r²SCAN run on V₂S₃ (space group P-1) finished: bulk modulus = 73 GPa